First-principles data

| Compound | Space group | Case | Method | Remark | Result |
|---|---|---|---|---|---|
| 4H-SiC | P63mc | F on C's site next to vanadium (V, which isn't a vacancy) on Si's site, 4H polytype, charge +3, spin 1/2, on the quasi-cubic site of C and the quasi-cubic site of Si, about C1 symmetry, nucleus: Si with 4 C at 1.86 to 1.90 Å, 3.23 Å from the atom with the most spin | HSE06 | - | spin density integrated over the atom's Voronoi cell 0.004 electrons; s-orbital spin population in the atom's PAW sphere 0.001 electrons; Np↑ − Np↓ in the atom's PAW sphere 0.001 electrons |
| insertion reaction WOCl4 + GeH2 → WO(GeH2Cl)Cl3 in the gas phase | - | - | ωB97M-V//ωB97X-D3(BJ) | this method missed its lab check on transition metals' reaction enthalpies | enthalpy of reaction at 298 K -175.3 kJ/mol; Gibbs free energy of reaction at 100 °C and 1 bar -121.0 kJ/mol; Gibbs free energy of reaction at 200 °C and 1 bar -105.9 kJ/mol; Gibbs free energy of reaction at 300 °C and 1 bar -90.8 kJ/mol; Gibbs free energy of reaction at 400 °C and 1 bar -75.7 kJ/mol |
| gas-phase protolysis Pt(CH3)3Cp + PH3 → Pt(CH3)2(PH2)Cp + CH4 | - | - | transition-state theory with Eckart tunneling on PBE0-D3(BJ)//ωB97X-D3(BJ) | the same calculation in ωB97M-V missed its lab check on rates | log₁₀ of the second-order rate constant (cm³ molecule⁻¹ s⁻¹) in the infinite-pressure limit at 100 °C -34.8; log₁₀ of the second-order rate constant (cm³ molecule⁻¹ s⁻¹) in the infinite-pressure limit at 200 °C -30.4; log₁₀ of the second-order rate constant (cm³ molecule⁻¹ s⁻¹) in the infinite-pressure limit at 300 °C -27.5; log₁₀ of the second-order rate constant (cm³ molecule⁻¹ s⁻¹) in the infinite-pressure limit at 400 °C -25.4 |
| Cu | Fm-3m | ordered alloy with Zn on 1 of 16 Cu sites, neutral Cu15Zn cell of symmetry Im-3m | r²SCAN | good to about 1 Å³ | ΔV per Zn atom vs. the undoped host 1.9 Å^3 |
| H2O* → OH* + H* on Mo(110) precovered with 3.6 PF3/nm² | - | cell cross-section 1.12 nm^2 | harmonic transition-state theory on r²SCAN+rVV10//rev-vdW-DF2 | the same calculation in rev-vdW-DF2 missed its lab check on clean surfaces' barriers | 200 °C forward rate constant, log10(k/s⁻¹) 9.0; 300 °C forward rate constant, log10(k/s⁻¹) 9.8; 400 °C forward rate constant, log10(k/s⁻¹) 10.3; log10 of the reverse rate coefficient in s⁻¹ per surface site at 300 °C, for unit coverages of the reacting species -3.3 |
| Ta | P42/mnm, tetragonal | Fe in an interstitial position | RPBE on r²SCAN geometries | not checked against measurements | dissolution energy of Fe, referenced to bulk Fe 1.43 eV |
| hexagonal wurtzite Al0.86Sc0.14N(0001) slab between the N-terminated (111) surfaces of two TaN electrodes shorted together | - | 8 cation layers thick, ordered alloy with minority cations in zigzag chains, rock-salt TaN strained to match the film, abrupt interfaces, single domain | r²SCAN+rVV10 | not checked against measurements; an electrode reconstructed | P⊥ (E = 0, mid-film structure, vs. layered hexagonal) 122.7 μC/cm²; electric displacement at the centre of the film 122.6 μC/cm²; relative change in out-of-plane lattice spacing from bulk to film center at the same in-plane lattice -0.2 % |
| clean monoclinic ZrO2(-111) slab | - | surface O atom (bonded to 2 Zr, and to C of the adsorbate; 0.1 Å above the adsorbate-free surface's top heavy atom) beside intact adsorbed CoCp(CO)2, surface coverage 0.75 nm⁻² | r²SCAN ΔSCF on r²SCAN+rVV10 geometries | its lab check passed, but had no case like this; less sure, as electrons probably drifted into a level that the hole pulls down | O 1s BE (vs. E_vac of the adsorbate-free surface, one-point calibration to experiment) 536.37 eV; XPS chemical shift of O 1s from the substrate component 1.22 eV; screening component of the substrate-referenced oxygen 1s binding-energy shift 0.51 eV |
| Ru atom inserted into amorphous WO3 | - | q = +3, mean over supercells | r²SCAN | not checked against measurements; a learned potential made the glass; a lower path may be missing; the glass settles at the lowest site, which raises the barrier | barrier to diffuse 10 Å from its lowest-energy site 2.59 eV |
| the reaction AlH(CH3)2Cl* → AlH(CH3)Cl* + CH3* on Al/Ru-terminated RuAl(110) | - | - | r²SCAN+rVV10//rev-vdW-DF2 | this method puts whole depositions too far uphill; the slab's lower magnetic state isn't used | ΔEr (each adsorbed species calculated separately) -0.78 eV |
| Ta2N (tantalum nitride) | P-31m, trigonal | Ir replacing Ta | RPBE on r²SCAN geometries | not checked against measurements | Ir impurity formation energy, referenced to bulk Ir and bulk Ta 2.46 eV |
| TiB2 (titanium boride) | P6/mmm, hexagonal | Pt diffusing by the vacancy mechanism, Ti-substitutional, in a pair with V_Ti, rich limits at Δμi = 0 or zero vacancy formation energy, whichever is reached first, without other compounds | r²SCAN | this method missed its lab check; may not be converged with the cell's size; diffusion in real samples may be far faster | diffusion activation energy at the equilibrium vacancy concentration under Ti-rich conditions 9.78 eV; diffusion activation energy at the equilibrium vacancy concentration under B-rich conditions 6.41 eV |
| the aqueous cleavage of the Si-Ge bond of Si(GeH3)2(OH)-GeH3 (a cluster model of SiGe) by HF2⁻ with NH4⁺ | - | 3 further explicit waters, etchant at 1 mol/L, its parts already together, associative path | ωB97M-V/C-PCM//B3LYP-D4 | this method missed its lab check; no saddle was found, so a constrained structure stands in for it | relative free energy of TS2 at 25 °C (Si-Ge cleavage, separated reactants taken as zero) 65.2 kJ/mol |
| reaction Ni(CH2CHCH2)(Cp)* + H* → Ni(CH2CHCH2)* + CpH* on Al-terminated Ni2Al3(10-11) | - | - | optB88-vdW//rev-vdW-DF2 | this method puts whole depositions too far uphill | ΔEr (each adsorbed species calculated separately) -2.71 eV |
| dangling bond of Si3≡Si• type near the Si(001)/HfO2 interface | - | 0.6 Å into the Si from interface 1, the upper (001) face of Si against HfO2, total charge 0, reaction: Si• + NH3 → Si-NH2 + H | RPBE + transition-state theory with a kT/h prefactor | one path at one site in one model; the bonds that change differ from those named; the released atom ends up bonded, not free; the products have a lower arrangement; not checked against measurements | log10 kr (s⁻¹, ZPE-corrected, T = 125 °C) 4.7; log10 kr (s⁻¹, ZPE-corrected, T = 400 °C) 8.3 |
| substrate-free Hf0.5Zr0.5O2 film with a thickness of 6 cation layers, cut parallel to the (100) plane of the polar Pca21 crystal | - | polar along c, Hf and Zr alternating plane by plane, 1×2 supercell, clean, 2 Ga replacing Hf and 1 missing O per 51 Å² cell, dopants placed in the surface cation layer of the face that had the lower vacuum level prior to doping | r²SCAN on r²SCAN+rVV10 geometries | the same calculation in r2SCAN+rVV10 missed its lab check; the doped film is only metastable; the doped film is only metastable with the dopants in the middle | Ga segregation energy relative to the film centre, negative when favourable -1.270 eV per Ga |
| hydroxylated (0001) surface of wurtzite ZnO with 5.6 bridging OH groups per nm² | - | C atom (bonded to 3 H and N; C-N 1.47 Å; one of 2 alike) of intact adsorbed HfCp(NMe2)3, surface coverage 0.92 nm⁻² | PBEsol ΔSCF on r²SCAN+rVV10 geometries | not checked against measurements; the slab has an unscreened polarization field; partly dissociated, with a bond stretched by over 18%; a bond of the surface opens | shift in C 1s core-electron binding energy (CEBE) from C coordinated to 3 H and one N in an isolated HfCp(NMe2)3 molecule -2.50 eV |
| third transition state for In–O bond cleavage in In(OH)2(H2O)-OIn(OH)2(H2O) (In2O3 cluster model) by H3PO4 in water | - | 3 further explicit waters, etchant at 1 mol/L, a path on which the metal first binds the new group; at this point: In-O breaks | B3LYP-D4/C-PCM | - | In–O distance to the leaving group 3.042 Å; absolute value of the imaginary frequency 80 cm-1 |
| the gas-phase silylation SiH2I2 + Si2Cl6 → SiHI2SiCl3 + SiHCl3 | - | - | transition-state theory with Eckart tunneling on PBE0-D3(BJ)//ωB97X-D3(BJ) | not checked against measurements | log₁₀ of the second-order rate constant (cm³ molecule⁻¹ s⁻¹) in the infinite-pressure limit at 100 °C -50.6; log₁₀ of the second-order rate constant (cm³ molecule⁻¹ s⁻¹) in the infinite-pressure limit at 200 °C -43.2; log₁₀ of the second-order rate constant (cm³ molecule⁻¹ s⁻¹) in the infinite-pressure limit at 300 °C -38.4; log₁₀ of the second-order rate constant (cm³ molecule⁻¹ s⁻¹) in the infinite-pressure limit at 400 °C -35.1 |
| NbC (niobium carbide) | Fm-3m, cubic | Ga diffusing by the vacancy mechanism, Nb-site substitutional–vacancy pair, vacancy also on the Nb site | r²SCAN | this method missed its lab check | extrinsic diffusion activation energy (fixed vacancy concentration) 4.19 eV |
| Si2Cl6 on GaN(0001) with 75% of top Ga sites capped by OH and 25% by H2O | - | coverage 0.95 per nm², reacted: split into Si2O2H2Cl4 (with H2O2 from the surface, unbound) and 2 × Cl (on Ga), 2 Si-Cl bonds opened | ωB97M-V//r²SCAN+rVV10 | not checked against measurements; the slab has an unscreened polarization field; the surface is metastable, as it has a lower form; other products may be lower | energy of reactive adsorption from the gas phase, negative for exothermic adsorption -2.20 eV |
| amorphous SiO2 with 4.1 OH per nm² | - | band of the bend of CH bonded to two C and Hf (mixed with the C-C stretch of CH bonded to two C and Hf; antisymmetric deformation of CH3 bonded to N; the highest in wavenumber of 6 such; 3 modes per cell) at the reacting site before the step O-H* + (O)2Hf(C5H5)(NMe2)* → (O)3Hf(C5H5)* + HNMe2 (earlier: HfCp(NMe2)3 binds at O-H and loses NMe2 as HNMe2, then the grafted group loses NMe2 as HNMe2 to another O-H), 1.5 nm² cell | r²SCAN+rVV10 | such values missed their lab check in r2SCAN+rVV10; one small patch, and a learned potential made the glass | intensity-weighted band centre (harmonic) 1463 cm-1; ω_harm (D in place of H) 1242 cm-1 |
| a (110) superlattice of perovskite BaTiO3 and BaSnO3 | - | 3 and 1 cation planes in turn, stress-free | LDA | not checked against measurements | relative energy ΔE referenced to 0.75 perovskite BaTiO3 and 0.25 perovskite BaSnO3 0.7 meV per formula unit |
| zinc-blende AsGa | - | complex of Si replacing Ga and Zn replacing Ga, charge 0, Cs symmetry, local vibrational mode: the highest of 3 | HSE06 at r²SCAN's lattice | - | harmonic wavenumber for a supercell of 64 lattice sites with single-k-point sampling 397 cm-1 |
| a Si vacancy near the interface of pseudomorphic Si0.5Ge0.5 on Si(001) | - | 3.4 Å into the Si from interface 1 | HISS | one site in one model; one charge is only metastable; the same calculation in HSE06 missed its lab check | (+2/+1) charge transition level above the VBM of Si0.5Ge0.5 -0.34 eV; (+1/0) charge transition level above the VBM of Si0.5Ge0.5 -0.04 eV |
| reaction AlH3(N(CH3)3)* → AlH2(N(CH3)3)* + H* on Al/Ni-terminated NiAl(110) precovered with 3.0 (EtCp) per nm² | - | cell cross-section 1.64 nm^2 | optB88-vdW//rev-vdW-DF2 | the same calculation in rev-vdW-DF2 missed its lab check on clean surfaces' barriers; any barrier to entering the layer is left out | Ea,app (from the gas-phase reactant) -1.04 eV |
| cleavage of the Nb–O bond by aqueous F⁻ in the NbO(OH)2-ONbO(OH)2 cluster model of Nb2O5 | - | plus 3 explicit H2O, etchant conc. 1 M, route beginning with attachment of the incoming group to the metal | r²SCAN-D4/SMD//B3LYP-D4 | this method missed its lab check; rough, as its top isn't a saddle; the metal has fewer neighbors than in many solids, so may react far more easily than its film; the metal may hold too few waters; ωB97M-V's barriers on metals are below measured ones; forms with a further bridge, which can be much lower, were left out | effective activation Gibbs energy at 25 °C (maximum rise above the lowest preceding minimum, reactants included) 41.3 kJ/mol; log10 of the Eyring rate constant per bond (s⁻¹) at 25 °C and 1 M etchant 5.6 |
| gas-phase dissociation TiH(NHMe)3 → TiH(NHMe)2 + NHMe | - | - | CCSD(T)//ωB97X-D3(BJ) | not checked against measurements | bond dissociation energy at 0 K 3.89 eV |
| zircon-type O4SiZr | - | complex of an O-site vacancy and an O-site vacancy, charge +1, spin 1/2, about C2v symmetry, nucleus: Zr with 6 O at 2.11 to 2.23 Å, 2.95 Å from the atom with the most spin | r²SCAN on HSE06 geometries | hardly checked against measurements for such a metal; much of the isotropic part may be the PAW potential's error; the isotropic part is numerically unsure by about 3 MHz; the orbital term is left out, and may be large; the isotropic part lacks core polarization; in a test radical the isotropic part was over 25% off the all-electron value | ⁹¹Zr isotropic hyperfine coupling constant 34.1 MHz |
| gas-phase dissociative ionization e⁻ + Ti(NMe2)3(OSiH3) → Ti(NMe2)2(OSiH3)⁺ + NMe2 + 2 e⁻ | - | - | r²SCAN-D4//ωB97X-D3(BJ) | not checked against measurements | thermochemical onset at 0 K 9.22 eV |
| HfC | Fm-3m | Ge migration by the vacancy mechanism, on C's site, paired with a vacancy of C, rich limits set by the pure elements or spontaneous vacancies, ignoring other compounds | RPBE on r²SCAN geometries | the same calculation in r2SCAN missed its lab check; diffusion in real samples may be far faster | diffusion activation energy at the equilibrium vacancy concentration under Hf-rich conditions 3.12 eV; diffusion activation energy at the equilibrium vacancy concentration under C-rich conditions 4.24 eV |
| the gas-phase protolysis Hf(OH)I3 + H2O → Hf(OH)2I2 + HI | - | - | r²SCAN-D4//ωB97X-D3(BJ) | the same calculation in ωB97M-V missed its lab check on activation energies | activation enthalpy at 298 K relative to the separated reactants on the singlet surface 12.2 kJ/mol |